Calculated properties

compound; theory; remark; RI at 1550 nm
As₀.₄₄Te₀.₃₇S₀.₁₃Ge₀.₀₆ glass; r2SCAN with HSE06's shift; a learned potential made the glass; 3.910